DFT results

r2SCAN+rVV10 with HSE06 band edges predicts that the SiO2(101) (P4_12_12)/tetragonal AgGaS2(110) heterojunction has a valence band offset of SiO2 with respect to AgGaS2 of -2.86 eV and a conduction band offset of SiO2 with respect to AgGaS2 of 2.42 eV.